crystal; symmetry; system; method; remark; result; experiment
Mg₄TeS₂Se; #25; -; PBEsol; -; electron effective mass 0.24 m_e; -
GaAl₃As₃Sb; #25; -; PET-MAD-S 1.6 (machine-learned potential); -; volume 24.5 Å³/atom; -
cristobalite-type AlPO₄; #82; (001) plane strained biaxially by -2%; HSE06+BSE; -; "binding energy of the lowest direct exciton 1.529 eV; refractive index at 589 nm with excitons 1.557"; unstrained AlPO4 (berlinite, P3121): refractive index = 1.524 (mean of ordinary and extraordinary indices, wavelength not clearly stated)
rutile SnO₂; -; (110) plane strained biaxially by +2.4%; PET-OMat-S (machine-learned potential); -; "energy relative to the unstrained cell 19.37 meV/atom; mean in-plane stress, positive in tension 9.714 GPa"; -
CsNaCdTe2; I-4m2; -; PET-OMat-S (machine-learned potential); -; "elastic constant C44 5.80 GPa; Poisson's ratio (Hill average) 0.276; longitudinal speed of sound in a polycrystal 2.368 km/s; transverse speed of sound in a polycrystal 1.317 km/s; elastic Debye temperature 129.8 K"; -
HfZrAuZn; P4mm; -; r2SCAN+SOC; -; volume 18.9 Å³/atom; -
MoTa2W3; P4/mmm; -; PBEsol; -; "elastic constant C33 468.4 GPa; elastic constant C44 112.4 GPa; Drude plasma energy (mean over directions) 7.161 eV; Drude plasma energy (in the basal plane) 7.331 eV; Drude plasma energy (along c) 6.807 eV; resistivity times mean free path, ρλ (mean over directions) 8.822 10⁻¹⁶ Ω m²"; -
Ca₃PbF₈ (calcium lead fluoride); #221; +1.6% equibiaxial strain in (001), other strain components zero; r2SCAN; -; "lowest optical phonon at the zone centre (negative if imaginary) 88.01 cm⁻¹; mean electronic relative permittivity 2.428; long-wavelength refractive index (mean over directions) 1.558; birefringence (extraordinary less ordinary index) -0.005"; -
cubic perovskite CsMgCl₃; -; -; SevenNet-0 (machine-learned potential); -; "longitudinal speed of sound in a polycrystal 3.980 km/s; transverse speed of sound in a polycrystal 2.212 km/s; elastic Debye temperature 243.9 K"; -
intermetallic Ba₂CaBi₂; #164; -; PET-OMAD-S (machine-learned potential); -; "elastic constant C44 12.60 GPa; highest zone-centre vibration of the computed cell 120.8 cm⁻¹; energy of mixing from Ba3Bi2 and Ca3Bi2 in the P-3m1 structure 44.51 meV/atom; Poisson's ratio (Hill average) 0.324; longitudinal speed of sound in a polycrystal 2.566 km/s; transverse speed of sound in a polycrystal 1.310 km/s"; -
CaAlF6; Fm-3m; +1.5% uniaxial strain along [111], other dimensions held; TPSS; -; density of states within about 0.2 eV of the Fermi level 1.444 states/eV per atom; -
Mg₄CdZnS₆ (magnesium cadmium zinc sulfide); #10; -; PBEsol+D3(BJ); -; formation energy -1.42 eV/atom; -
Sc2Co3Ga; R-3m; -0.5% uniaxial strain along [1-100]; TASK; -; density of states within about 0.2 eV of the Fermi level 1.139 states/eV per atom; -
GaAl₂N₃ (gallium aluminum nitride); #129; (110) plane strained biaxially by +1.2%; r2SCAN; -; volume 8.8 Å³/atom; -
MgCdHg4Te6; P3m1; -; PBEsol; without LO-TO splitting; highest zone-center phonon 253 cm-1; -
SrAu₂Ge₂ (strontium gold germanide); #139; -; rev-vdW-DF2; -; density of states within about 0.2 eV of the Fermi level 0.490 states/eV per atom; -